DFT results

r2SCAN gives interstitial fluorine in low-density amorphous InGaZnO<sub>4</sub> (4.75 g/cm³) (q = -1, fluoride, d(F–Ga) = 2.05 Å, d(F–In) = 2.24 Å, 2.31 Å) (remark: a learned potential made the glass) a highest harmonic wavenumber of the defect with the host atoms frozen of 386 cm⁻¹ and an atoms-in-molecules (AIM) charge on that fluorine atom of -0.81 e.